Calculated properties

- Ge<sub>3</sub>MoSi<sub>5</sub>W<sub>3</sub> (#99): r2SCAN meta-GGA computed band gap 0.00 eV
- B<sub>2</sub>NP (#187): rVV10 computed band gap 0.00 eV